DFT results

- amorphous HfO2 with 6.7 OH/nm², reaction O-[C6H12BO2]* + Hf(NMe2)4 → O-Hf(NMe2)3* + [C6H12BO2]NMe2 (Hf(NMe2)4 = tetrakis(dimethylamido)hafnium) at a full inhibitor layer of pinacolborane (bound by HBpin + H* → BC6H12O2* + H2; 3.3 per nm²), less one molecule per cell,, 1.19 nm² cell, gas at 10 Pa: transition-state theory on r²SCAN+rVV10 (remark: not checked against measurements; from a constrained structure, not a true saddle; one patch of a glass that a learned potential made; the true top may be higher; with estimated vibrations) common logarithm of the net per-site reaction rate in s⁻¹ at 150 °C, competition from other reactions ignored -14.7, common logarithm of the net per-site reaction rate in s⁻¹ at 250 °C, competition from other reactions ignored -13.4, common logarithm of the net per-site reaction rate in s⁻¹ at 350 °C, competition from other reactions ignored -12.4